DFT results

1. Pb2VO4 in I4/mmm, tetragonal: HSE06 theoretical bandgap energy 0.0 eV
2. Sc2Rh4ZnGe in R-3m, rhombohedral: HSE06 theoretical bandgap energy 0.0 eV
3. C2H6Cl5SeTa in Cmc2_1, orthorhombic: HSE06+D3(BJ) theoretical bandgap energy 3.2 eV
4. Ba4Hf3O10 in I4/mmm, tetragonal, -2% uniaxial deformation along [001]: r²SCAN theoretical bandgap energy 4.1 eV